| Formula | Symmetry | Theory | Result |
|---|---|---|---|
| trigonal YPdPtIn | P-3m1, trigonal | DFT (r2SCAN) | enthalpy of formation -0.99 eV/atom |
| orthorhombic AgAu4Sb | Cmmm, orthorhombic | DFT (r2SCAN) | plasma frequency ω_p 6.73 eV; Fermi-surface rms average of v_F 10.2 ×10⁵ m/s; ρ_0 × λ 11.7 ×10⁻¹⁶ Ω m²; minimum plasma frequency 5.96 eV; ħω_p (max) 7.45 eV; ρλ product along the best axis 9.56 ×10⁻¹⁶ Ω m² |
| monoclinic Ag2HfF7 | C2/c, monoclinic | DFT (r2SCAN) | enthalpy of formation -2.67 eV/atom |
| monoclinic KHC5O4S2 | P2_1/c, monoclinic | r2SCAN+SOC | magnitude of the valence-band spin splitting 0.00 meV; k-linear spin-splitting coefficient of the valence band 0.00 eV Å; SOC-induced conduction-band spin splitting 0.00 meV; spin-splitting strength α in the conduction band 0.00 eV Å |
| Ag3SnBr2F6 | C2/m | DFT (r2SCAN) | net spin magnetic moment including spin–orbit interaction 0.80 μB per formula unit |
| orthorhombic Bi2SnO5 | Pnma, orthorhombic | DFT (r2SCAN) | distance between the nearest tin and oxygen atoms 1.99 Å; distance between the nearest bismuth and oxygen atoms 2.15 Å |
| orthorhombic CsTl3Po2 | Immm, orthorhombic | r2SCAN+rVV10 | average Bader charge of Cs 0.73 e; average Bader charge of Tl 0.27 e; average Bader charge of Po -0.77 e |
| trigonal Mn2CrTe6 | P-31m, trigonal | r2SCAN+rVV10 | distance between the nearest manganese and tellurium atoms 2.70 Å; distance between the nearest chromium and tellurium atoms 2.71 Å |
| trigonal La2Au6Sn | P-3m1, trigonal | DFT (r2SCAN) | unscreened Drude plasma energy 3.89 eV; smallest principal Drude plasma energy ħω_p 3.17 eV; lowest plasmon excitation energy 10.92 eV; quasi-static Q_LSPR (−ε_1/ε_2) at 633 nm 0.35; absorptance averaged over the solar spectrum in the opaque limit 36 %; VLT (10 nm film) 27 % |
| tetragonal CaCuIn3 | I4mm, tetragonal | DFT (r2SCAN) | n(Cu 3d) per atom summed over filled states 9.8; occupied Cu 3d band centre relative to E_F -3.18 eV; n(In 5s) per atom summed over filled states 1.2; occupied In 5s band centre relative to E_F -5.53 eV; n(In 5p) per atom summed over filled states 2.4; occupied In 5p band centre relative to E_F -2.85 eV |
| monoclinic C13H13BrN2O2 | P2_1, monoclinic | hybrid DFT (HSE06) | calculated bandgap 4.68 eV |
| monoclinic RbKPbO3 | C2/c, monoclinic | DFT (r2SCAN) | calculated bandgap 1.85 eV |